DFT results

According to r²SCAN+rVV10, a surface Si atom (bonded to 3 O, and to F of the adsorbate; 1.8 Å below the adsorbate-free surface's top heavy atom) beside reacted GeF4 (split into F3GeHO (with OH from the slab, with no bond to the surface) and F (on Si)) on α-cristobalite SiO2(101) with 4.9 single silanols per nm² (coverage 0.61 per nm²) (remark: other products may be lower) has a shortest Si–O bond of 1.60 Å, a longest Si–O bond of 1.61 Å and a substrate–adsorbate bond distance d(Si–F) of 1.59 Å.